Relaxed structures from a DFT study of these cases:
- the reaction Hf(acac)2* + F* + Hacac(g) → Hf(acac)3* + HF(g) at a top Hf atom (originally bonded to 6 F) on amorphous HfOF2
- the reaction Hf(acac)3* + F* → Hf vacancy + HfF(acac)3(g) at a top Hf atom (originally bonded to 6 F) on amorphous HfOF2
- the reaction Hf* + 4 F* → Hf vacancy + HfF4(g) at a top Hf atom (originally bonded to 6 F) on amorphous HfOF2
- the reaction Hf* + 4 F* + 3 Hacac(g) → Hf vacancy + HfF(acac)3(g) + 3 HF(g) at a top Hf atom (originally bonded to 6 F) on amorphous HfOF2
- the reaction Hf(acac)2* + F* + Sn(acac)2(g) → Hf(acac)3* + SnF(acac)(g) at a top Hf atom (originally bonded to 6 F) on amorphous HfOF2
- the reaction Hf* + 4 F* + 3 Sn(acac)2(g) → Hf vacancy + HfF(acac)3(g) + 3 SnF(acac)(g) at a top Hf atom (originally bonded to 6 F) on amorphous HfOF2
- a top Hf atom (originally bonded to 6 F) carrying 2 acac (the surface has 2 F fewer) on amorphous HfOF2
- a top Hf atom (originally bonded to 6 F) carrying 3 acac (the surface has 3 F fewer) on amorphous HfOF2

They can include metastable forms and reference structures, such as a clean host or a free molecule. Learned potentials proposed many of the starting structures, and made any amorphous part.

A slab (C15F49H21Hf26O32), relaxed in r2SCAN+rVV10 with the first 36 atoms held:
143
Lattice="11.8 0 0 0 11.8 0 0 0 32.5" pbc="T T F"
F 8.302 3.018 6
F 3.425 2.494 6.614
F 1.346 1.052 7.099
F 0.21 4.776 7.08
F 6.943 0.965 7.198
F 10.165 1.207 7.404
F 5.303 10.45 7.397
O 11.278 10.572 7.471
O 2.032 9.123 7.688
Hf 8.49 2.426 7.787
F 11.496 7.227 7.981
Hf 2.991 1.745 8.289
F 5.58 5.36 8.307
F 3.144 11.524 8.331
F 10.253 3.521 8.374
Hf 11.736 0.439 8.486
Hf 0.27 9.194 8.462
Hf 3.799 9.376 8.499
O 4.122 7.472 8.623
O 7.626 3.801 8.783
Hf 11.379 5.32 8.775
F 4.939 1.356 8.904
F 7.758 10.149 8.856
Hf 6.371 11.631 8.862
F 3.465 3.66 9.016
F 1.748 5.72 8.99
F 9.46 5.774 9.131
O 8.056 1.02 9.328
O 1.35 1.747 9.431
Hf 3.831 5.732 9.371
F 10.28 8.85 9.618
Hf 7.201 5.455 9.745
O 7.505 7.398 9.68
O 0.691 10.729 9.743
O 5.174 10.18 9.813
O 10.751 1.074 10.111
F 0.114 4.163 10.29
F 2.776 9.303 10.317
Hf 8.429 8.896 10.475
F 11.415 6.587 10.607
O 5.4 5.438 10.715
F 6.293 0.153 10.902
F 9.134 10.889 10.948
Hf 8.946 1.13 11.098
Hf 0.33 2.296 11.173
F 3.154 6.294 11.204
F 3.425 11.598 11.209
F 9.82 2.924 11.355
F 7.244 2.508 11.463
F 8.007 5.117 11.575
O 2.142 3.11 11.666
F 4.846 8.125 11.695
O 7.042 9.525 11.79
Hf 1.539 10.516 11.76
O 0.511 8.813 11.936
Hf 5.043 10.304 11.86
O 0.942 0.645 12.119
F 4.717 2.474 12.094
O 9.234 8.155 12.199
Hf 11.172 7.328 12.492
Hf 4.92 6.19 12.551
F 10.291 0.672 12.682
F 7.85 0.663 12.819
O 3.23 9.922 12.947
F 5.318 0.223 13.124
O 11.682 2.86 13.118
F 6.132 4.364 13.146
O 10.07 5.517 13.129
O 6.754 6.819 13.166
Hf 6.386 2.042 13.254
Hf 3.066 2.99 13.271
O 3.591 4.906 13.437
O 0.732 6.027 13.386
Hf 7.557 8.668 13.567
Hf 8.111 5.307 13.781
O 0.533 10.772 13.793
F 8.039 3.141 13.875
O 5.7 9.49 13.866
Hf 11.785 0.957 14.066
O 4.035 7.206 14.108
F 8.583 10.418 14.106
F 2.061 1.484 14.324
Hf 11.371 4.474 14.301
F 11.13 8.345 14.43
F 4.812 2.452 14.526
F 8.681 7.19 14.605
F 1.758 3.948 14.67
Hf 2.347 6.106 14.699
Hf 3.886 9.098 14.654
F 9.872 0.557 15.032
F 6.944 0.949 15.021
O 1.975 8.111 15.074
F 9.606 4.568 15.32
Hf 0.701 9.578 15.366
F 11.469 2.59 15.481
F 7.122 5.228 15.457
F 2.614 10.445 15.704
F 0.427 5.599 15.824
Hf 8.265 11.423 15.919
O 7.642 9.238 15.967
O 0.315 11.761 16.098
F 3.083 5.644 16.427
O 4.777 8.939 16.523
H 2.46 1.082 16.932
H 9.83 8.295 16.871
H 1.282 2.376 17.015
H 8.976 6.754 16.95
C 7.681 8.412 16.978
O 8.548 1.41 17.051
H 7.849 4.178 17.173
F 0.116 9.205 17.175
O 9.679 10.78 17.234
C 0.462 0.459 17.279
C 8.991 7.783 17.326
O 6.703 11.322 17.28
C 1.577 1.426 17.472
C 5.224 8.317 17.534
C 7.74 2.15 17.695
C 6.583 8.05 17.748
H 4.122 11.311 17.735
C 6.035 0.411 17.935
C 8.191 3.536 17.995
H 9.279 3.583 18.008
H 3.733 6.924 18.045
C 6.47 1.71 18.12
C 10.238 11.218 18.307
C 11.435 0.122 18.353
H 9.127 7.731 18.407
H 1.797 1.593 18.524
C 4.207 7.802 18.5
C 4.755 11.719 18.527
H 6.802 7.408 18.591
H 3.423 8.548 18.637
H 5.841 2.399 18.665
H 7.761 3.912 18.923
H 4.223 0.699 19.065
H 4.977 10.891 19.206
H 11.731 0.496 19.323
H 8.451 11.261 19.45
H 4.643 7.521 19.456
C 9.488 10.938 19.568
H 9.469 9.856 19.718
H 9.935 11.414 20.438

A slab (C15F49H21Hf26O32), relaxed in r2SCAN+rVV10 with the first 36 atoms held:
143
Lattice="11.8 0 0 0 11.8 0 0 0 32.5" pbc="T T F"
F 8.302 3.018 6
F 3.425 2.494 6.614
F 1.346 1.052 7.099
F 0.21 4.776 7.08
F 6.943 0.965 7.198
F 10.165 1.207 7.404
F 5.303 10.45 7.397
O 11.278 10.572 7.471
O 2.032 9.123 7.688
Hf 8.49 2.426 7.787
F 11.496 7.227 7.981
Hf 2.991 1.745 8.289
F 5.58 5.36 8.307
F 3.144 11.524 8.331
F 10.253 3.521 8.374
Hf 11.736 0.439 8.486
Hf 0.27 9.194 8.462
Hf 3.799 9.376 8.499
O 4.122 7.472 8.623
O 7.626 3.801 8.783
Hf 11.379 5.32 8.775
F 4.939 1.356 8.904
F 7.758 10.149 8.856
Hf 6.371 11.631 8.862
F 3.465 3.66 9.016
F 1.748 5.72 8.99
F 9.46 5.774 9.131
O 8.056 1.02 9.328
O 1.35 1.747 9.431
Hf 3.831 5.732 9.371
F 10.28 8.85 9.618
Hf 7.201 5.455 9.745
O 7.505 7.398 9.68
O 0.691 10.729 9.743
O 5.174 10.18 9.813
O 10.751 1.074 10.111
F 0.114 4.163 10.29
F 2.776 9.304 10.317
Hf 8.429 8.896 10.475
F 11.414 6.587 10.607
O 5.399 5.438 10.715
F 6.293 0.153 10.902
F 9.134 10.889 10.948
Hf 8.947 1.13 11.097
Hf 0.329 2.296 11.173
F 3.154 6.295 11.204
F 3.425 11.598 11.209
F 9.82 2.925 11.355
F 7.243 2.509 11.461
F 8.007 5.117 11.575
O 2.141 3.111 11.665
F 4.846 8.126 11.695
O 7.042 9.525 11.789
Hf 1.539 10.516 11.76
O 0.51 8.813 11.937
Hf 5.043 10.305 11.86
O 0.942 0.646 12.12
F 4.716 2.476 12.092
O 9.234 8.156 12.2
Hf 11.172 7.328 12.493
Hf 4.92 6.191 12.55
F 10.292 0.672 12.682
F 7.85 0.665 12.818
O 3.23 9.922 12.947
F 5.317 0.225 13.124
O 11.681 2.86 13.119
F 6.132 4.364 13.146
O 10.07 5.519 13.131
O 6.754 6.82 13.166
Hf 6.385 2.045 13.251
Hf 3.066 2.991 13.27
O 3.591 4.907 13.436
O 0.732 6.028 13.387
Hf 7.558 8.669 13.566
Hf 8.111 5.308 13.781
O 0.534 10.772 13.794
F 8.039 3.143 13.873
O 5.7 9.492 13.866
Hf 11.785 0.957 14.066
O 4.035 7.206 14.108
F 8.583 10.421 14.101
F 2.061 1.484 14.323
Hf 11.37 4.474 14.302
F 11.13 8.346 14.431
F 4.811 2.453 14.525
F 8.679 7.191 14.608
F 1.758 3.949 14.67
Hf 2.348 6.106 14.699
Hf 3.887 9.099 14.654
F 9.873 0.557 15.032
F 6.942 0.952 15.019
O 1.976 8.111 15.076
F 9.607 4.565 15.321
Hf 0.703 9.58 15.367
F 11.471 2.589 15.482
F 7.121 5.226 15.457
F 2.616 10.446 15.705
F 0.427 5.599 15.825
Hf 8.262 11.424 15.914
O 7.642 9.244 15.962
O 0.316 11.759 16.1
F 3.084 5.643 16.426
O 4.78 8.935 16.523
H 9.83 8.28 16.817
H 2.46 1.079 16.93
O 8.544 1.414 17.048
H 1.283 2.373 17.021
H 8.974 6.747 16.996
C 7.686 8.414 16.97
H 7.851 4.178 17.169
F 0.115 9.207 17.174
O 9.674 10.787 17.237
C 0.464 0.455 17.28
C 9.002 7.794 17.316
O 6.698 11.323 17.274
C 1.579 1.421 17.473
C 5.231 8.309 17.53
C 7.735 2.152 17.694
C 6.591 8.043 17.739
H 4.12 11.308 17.732
C 6.031 0.41 17.932
C 8.187 3.537 17.995
H 9.274 3.582 18.017
H 3.739 6.917 18.041
C 6.467 1.71 18.12
C 10.224 11.241 18.307
C 11.433 0.125 18.355
H 9.166 7.8 18.395
H 1.803 1.584 18.525
C 4.218 7.791 18.498
C 4.751 11.718 18.524
H 6.814 7.395 18.577
H 3.437 8.538 18.645
H 5.838 2.397 18.667
H 7.75 3.915 18.919
H 4.218 0.7 19.059
H 4.973 10.893 19.206
H 11.726 0.507 19.323
H 4.658 7.502 19.45
H 8.49 11.576 19.47
C 9.437 11.036 19.56
H 9.188 9.976 19.65
H 9.966 11.371 20.449

A slab (C15F49H21Hf26O32), relaxed in r2SCAN+rVV10 with the first 36 atoms held:
143
Lattice="11.8 0 0 0 11.8 0 0 0 32.5" pbc="T T F"
F 8.302 3.018 6
F 3.425 2.494 6.614
F 1.346 1.052 7.099
F 0.21 4.776 7.08
F 6.943 0.965 7.198
F 10.165 1.207 7.404
F 5.303 10.45 7.397
O 11.278 10.572 7.471
O 2.032 9.123 7.688
Hf 8.49 2.426 7.787
F 11.496 7.227 7.981
Hf 2.991 1.745 8.289
F 5.58 5.36 8.307
F 3.144 11.524 8.331
F 10.253 3.521 8.374
Hf 11.736 0.439 8.486
Hf 0.27 9.194 8.462
Hf 3.799 9.376 8.499
O 4.122 7.472 8.623
O 7.626 3.801 8.783
Hf 11.379 5.32 8.775
F 4.939 1.356 8.904
F 7.758 10.149 8.856
Hf 6.371 11.631 8.862
F 3.465 3.66 9.016
F 1.748 5.72 8.99
F 9.46 5.774 9.131
O 8.056 1.02 9.328
O 1.35 1.747 9.431
Hf 3.831 5.732 9.371
F 10.28 8.85 9.618
Hf 7.201 5.455 9.745
O 7.505 7.398 9.68
O 0.691 10.729 9.743
O 5.174 10.18 9.813
O 10.751 1.074 10.111
F 0.098 4.14 10.303
F 2.775 9.316 10.317
Hf 8.437 8.872 10.509
F 11.458 6.576 10.565
O 5.404 5.425 10.716
F 6.423 0.104 10.902
Hf 8.943 1.101 11.021
F 9.223 10.89 11.046
Hf 0.353 2.285 11.201
F 3.152 6.291 11.19
F 3.415 11.624 11.281
F 7.294 2.471 11.471
F 9.88 2.818 11.495
F 8.033 5.11 11.554
F 4.86 8.115 11.643
O 2.191 2.938 11.732
O 7.055 9.499 11.808
Hf 1.531 10.466 11.807
O 0.508 8.796 11.931
Hf 5.062 10.278 11.89
O 0.643 0.539 12.149
F 4.853 2.42 12.128
O 9.261 8.114 12.198
Hf 4.952 6.224 12.543
Hf 11.188 7.258 12.482
F 8.162 0.76 12.841
O 3.25 9.895 12.939
F 5.511 0.184 13.121
O 10.118 5.463 13.095
O 11.706 2.756 13.167
F 6.221 4.313 13.169
O 6.771 6.799 13.179
Hf 6.55 2.014 13.332
Hf 3.246 2.987 13.276
O 0.787 5.924 13.322
O 3.664 4.903 13.399
Hf 7.538 8.668 13.633
Hf 8.153 5.299 13.784
O 5.657 9.424 13.849
F 8.182 3.154 13.876
O 0.751 10.751 13.893
F 8.387 10.51 13.993
O 4.005 7.216 14.065
Hf 0.264 0.954 14.2
F 2.305 1.412 14.285
Hf 11.432 4.433 14.288
F 11.263 8.081 14.394
F 10.079 0.587 14.517
F 4.949 2.409 14.567
F 1.847 3.886 14.62
F 8.719 7.162 14.586
Hf 2.364 6.099 14.679
Hf 3.817 9.093 14.691
F 7.193 0.911 14.988
O 1.947 8.072 15.104
F 9.7 4.598 15.32
F 11.634 2.618 15.546
F 7.201 5.173 15.469
Hf 0.574 9.522 15.459
F 10.326 10.031 15.482
F 0.5 5.56 15.796
F 2.587 10.376 15.792
O 7.758 9.187 15.918
Hf 8.716 11.367 15.865
O 0.392 0.083 16.186
F 3.16 5.571 16.36
O 4.88 8.89 16.467
O 8.991 1.488 16.718
H 9.502 7.199 16.655
H 2.714 0.95 16.91
H 1.687 2.378 16.94
C 7.797 8.402 16.965
O 7.127 11.352 17.193
H 8.336 4.255 17.276
C 0.678 0.569 17.359
C 1.893 1.429 17.445
C 9.133 7.902 17.407
F 0.434 9.289 17.385
C 8.309 2.167 17.548
C 5.325 8.261 17.474
H 9.862 8.71 17.459
O 9.81 11.052 17.615
H 9.898 3.572 17.718
C 6.686 8.003 17.698
H 4.604 11.474 17.802
C 6.57 0.459 17.916
C 8.83 3.515 17.914
H 3.854 6.849 17.989
C 7.1 1.721 18.119
H 9.076 7.392 18.366
C 4.308 7.741 18.437
C 11.75 0.276 18.501
H 2.176 1.636 18.475
C 5.295 0.031 18.569
H 6.899 7.384 18.559
H 3.509 8.474 18.558
C 10.559 11.335 18.591
H 6.572 2.401 18.771
H 8.603 3.752 18.954
H 4.833 0.831 19.143
H 5.498 10.978 19.223
H 0.385 0.594 19.439
H 4.739 7.475 19.401
H 10.371 9.737 19.94
C 10.122 10.802 19.92
H 9.04 10.892 20.021
H 10.628 11.289 20.751

A slab (C15F49H21Hf26O32), relaxed in r2SCAN+rVV10 with the first 36 atoms held:
143
Lattice="11.8 0 0 0 11.8 0 0 0 32.5" pbc="T T F"
F 8.302 3.018 6
F 3.425 2.494 6.614
F 1.346 1.052 7.099
F 0.21 4.776 7.08
F 6.943 0.965 7.198
F 10.165 1.207 7.404
F 5.303 10.45 7.397
O 11.278 10.572 7.471
O 2.032 9.123 7.688
Hf 8.49 2.426 7.787
F 11.496 7.227 7.981
Hf 2.991 1.745 8.289
F 5.58 5.36 8.307
F 3.144 11.524 8.331
F 10.253 3.521 8.374
Hf 11.736 0.439 8.486
Hf 0.27 9.194 8.462
Hf 3.799 9.376 8.499
O 4.122 7.472 8.623
O 7.626 3.801 8.783
Hf 11.379 5.32 8.775
F 4.939 1.356 8.904
F 7.758 10.149 8.856
Hf 6.371 11.631 8.862
F 3.465 3.66 9.016
F 1.748 5.72 8.99
F 9.46 5.774 9.131
O 8.056 1.02 9.328
O 1.35 1.747 9.431
Hf 3.831 5.732 9.371
F 10.28 8.85 9.618
Hf 7.201 5.455 9.745
O 7.505 7.398 9.68
O 0.691 10.729 9.743
O 5.174 10.18 9.813
O 10.751 1.074 10.111
F 0.114 4.132 10.29
F 2.779 9.311 10.313
Hf 8.438 8.873 10.505
F 11.441 6.558 10.578
O 5.402 5.428 10.722
F 6.413 0.108 10.901
Hf 8.948 1.108 11.016
F 9.218 10.891 11.042
Hf 0.353 2.286 11.213
F 3.144 6.281 11.192
F 3.416 11.625 11.274
F 7.293 2.476 11.463
F 9.882 2.831 11.476
F 8.032 5.12 11.559
F 4.857 8.114 11.64
O 2.186 2.938 11.763
O 7.048 9.491 11.801
Hf 1.529 10.46 11.786
O 0.513 8.777 11.89
Hf 5.061 10.284 11.888
F 4.843 2.419 12.145
O 0.632 0.537 12.155
O 9.253 8.112 12.199
Hf 4.931 6.227 12.545
Hf 11.192 7.262 12.491
F 8.169 0.759 12.828
O 3.253 9.899 12.931
F 5.531 0.182 13.131
O 10.122 5.454 13.118
O 11.684 2.749 13.179
F 6.237 4.278 13.187
O 6.752 6.779 13.2
Hf 6.56 2.025 13.327
Hf 3.243 2.988 13.308
O 0.783 5.937 13.339
O 3.672 4.907 13.431
Hf 7.531 8.649 13.614
Hf 8.162 5.289 13.79
O 0.766 10.702 13.823
F 8.216 3.155 13.859
O 5.653 9.417 13.857
O 3.957 7.244 14.036
F 8.338 10.507 13.998
Hf 0.247 0.938 14.215
F 2.286 1.411 14.302
Hf 11.44 4.419 14.311
F 11.285 8.137 14.382
F 10.062 0.58 14.565
F 4.956 2.389 14.579
F 1.834 3.906 14.625
F 8.727 7.158 14.579
Hf 2.345 6.128 14.7
Hf 3.812 9.11 14.69
F 7.263 0.957 14.975
O 1.935 8.112 15.175
F 9.713 4.569 15.347
Hf 0.579 9.621 15.44
F 10.328 10.072 15.445
F 7.228 5.162 15.49
F 11.663 2.576 15.56
F 0.493 5.579 15.814
F 2.613 10.423 15.781
O 7.714 9.149 15.9
Hf 8.651 11.296 15.892
F 0.436 11.758 16.039
F 3.172 5.602 16.363
O 4.826 8.825 16.501
H 9.906 8.179 16.721
H 4.297 0.243 16.935
O 9.029 1.286 16.911
C 7.771 8.296 16.889
H 9.08 6.645 17.014
O 6.912 11.395 17.057
H 8.374 4.214 17.335
C 9.098 7.71 17.264
C 5.306 8.105 17.424
C 6.295 0.621 17.528
C 8.251 2.117 17.49
O 0.328 9.492 17.505
C 6.674 7.855 17.612
C 6.896 1.854 17.749
H 9.912 3.429 17.741
O 9.503 10.593 17.672
C 4.857 0.397 17.862
C 8.841 3.417 17.922
H 3.319 7.641 18.059
H 6.304 2.647 18.185
H 9.272 7.797 18.339
H 4.416 1.233 18.401
H 4.514 6.389 18.415
H 6.904 7.154 18.406
C 4.342 7.465 18.38
H 4.763 11.275 18.44
H 2.475 10.411 18.523
C 0.403 10.035 18.655
C 9.815 10.759 18.89
H 8.619 3.602 18.975
C 1.765 10.06 19.275
H 4.5 7.866 19.386
C 11.113 10.545 19.37
H 8.377 0.393 19.528
H 2.055 9.039 19.537
H 7.889 10.525 19.728
C 8.738 11.206 19.829
H 1.812 10.687 20.162
H 11.305 10.834 20.394
H 9.071 11.236 20.863
